Simulation summary

r²SCAN predicts that Hg3Mg2S4Se [Imm2, No. 44] has a D_calc of 6.937 g cm⁻³, an average nearest-neighbor distance of 2.673 Å, a lattice constant a of 3.871 Å, a b of 5.403 Å, a unit cell dimension c of 19.63 Å and a mean nearest-neighbour (NN) distance of mercury for a coordination number of 6 of 2.773 Å.